Simulation summary

1. Ca3WO6 (calcium tungsten oxide) in P21/c: r²SCAN elastic stiffness constant C11 221 GPa, elastic stiffness constant C12 100 GPa, elastic stiffness constant C13 76.2 GPa, elastic stiffness constant C22 247 GPa, elastic stiffness constant C23 75.0 GPa, elastic stiffness constant C33 220 GPa
2. CoFeF4 (cobalt iron fluoride) in Pnc2: HSE06 theoretical bandgap 3.59 eV
3. Pd4PtIn5 intermetallic in P4/mmm: r²SCAN Pd 4d orbital occupancy per atom 9.4, normalized first moment of the occupied Pd 4d projected density of states about EF -3.35 eV, Pt 5d orbital occupancy per atom 9.1, normalized first moment of the occupied Pt 5d projected density of states about EF -3.44 eV, In 5s orbital occupancy per atom 1.0, normalized first moment of the occupied In 5s projected density of states about EF -6.89 eV
4. ScP3O9 in Cc: r²SCAN hole effective mass mh* at 15° from the (100) normal 3.1 m_e, hole effective mass mh* at 15° from [001] 6.2 m_e, b-axis hole effective mass 23 m_e
5. LaYIn in P63/mmc: r²SCAN density of states at the Fermi energy 0.94 per eV per atom
6. TiNb14Al intermetallic in P4/mmm: r²SCAN mean atomic volume 17.9 Å^3/atom
7. CrHfN2 (chromium hafnium nitride) in I41/amd: r²SCAN light transmittance τv of a 10 nm layer 69 %, hyperbolic bandwidth 0.00 eV, absorptive part ε2 of the interband dielectric function averaged from 800 to 2500 nm 11
8. Y12Co6Al intermetallic in Im-3: r²SCAN mean Bader effective charge QB of Y 1.24 e, mean Bader effective charge QB of Co -1.83 e, mean Bader effective charge QB of Al -2.49 e
9. Zr2AuGa3 intermetallic in Cm: r²SCAN interband contribution to ε2 at 0.5 eV 49, interband contribution to ε2 at 0.75 eV 44, interband contribution to ε2 at 1 eV 34, interband contribution to ε2 at 1.25 eV 25, interband contribution to ε2 at 1.5 eV 22, interband contribution to ε2 at 2 eV 20
10. Ag5Br2Cl5 in P-1: r²SCAN+rVV10 NN Ag–Cl separation 2.49 Å, NN Ag–Br separation 2.62 Å
11. Ni3InSnS2 (nickel indium tin sulfide) in R-3m: r²SCAN mean atoms-in-molecules (AIM) basin volume for Ni 12.1 Å3, mean atoms-in-molecules (AIM) basin volume for In 18.4 Å3, mean atoms-in-molecules (AIM) basin volume for Sn 20.0 Å3, mean atoms-in-molecules (AIM) basin volume for S 19.3 Å3
12. LaAuIn intermetallic in P-62m: r²SCAN hyperbolic bandwidth 0.00 eV, absorptive part ε2 of the interband dielectric function averaged from 800 to 2500 nm 37
13. Cs4AuCl3 in Cmmm: r²SCAN with spin–orbit coupling valence-band spin splitting Δv 0.00 meV, valence-band spin-splitting coefficient α 0.00 eV Å, spin-orbit-induced spin splitting in the conduction band 0.00 meV, k-linear conduction-band spin-splitting coefficient 0.00 eV Å
14. Ba3ScIrO6 in R-3c: r²SCAN mean atomic volume 15.5 Å^3/atom
15. DyPtGe2 (dysprosium platinum germanide) in Immm: r²SCAN Re(ε) at 633 nm 6.1, imaginary relative permittivity (2nk) at 633 nm 20
16. MnCo intermetallic in Pmm2: r²SCAN E_form 0.10 eV per atom
17. NaKAs2O6 in C2/c: r²SCAN O 2p orbital occupancy per atom 5.0, DOS-weighted average of E − E_VBM over occupied O 2p states -2.14 eV
18. β-Mo2HfO8 in C2/c: r²SCAN elastic stiffness constant C46 23.0 GPa
19. Sr2IrBiN in P4/mmm: r²SCAN+rVV10 DOS at EF with SOC 0.40 per eV per atom
20. SrNiIn4 in Cmcm: r²SCAN elastic stiffness constant C44 29.6 GPa, elastic stiffness constant C55 43.0 GPa, elastic stiffness constant C66 33.7 GPa
21. Ca6Bi3O (calcium bismuth oxide) in Cmc21: r²SCAN+rVV10 spin contribution to the total magnetic moment with SOC 0.66 μB per formula unit
22. MgScInCl6 in P-31c: r²SCAN+rVV10 ηQ(In) 0.00, absolute value of eQV_zz/h at the indium nucleus 31.9 MHz, highest In NQR frequency 5.32 MHz, Cl-site Vzz -5.35 ×10²¹ V/m², ηQ(Cl) 0.37, absolute value of eQV_zz/h at the chlorine nucleus 10.6 MHz
23. C10H22Cl4Cu2N2 in P21/c: r²SCAN with spin–orbit coupling band gap Eg including spin-orbit coupling (r2SCAN) 3.14 eV
24. Ru5Ta2SiB2 in P4/mbm: r²SCAN Ta-site Vzz 18.4 ×10²¹ V/m², ηQ(Ta) 0.53, absolute value of eQV_zz/h at the tantalum nucleus 1414 MHz, highest Ta NQR frequency 294 MHz, Si-site Vzz 2.31 ×10²¹ V/m², ηQ(Si) 0.00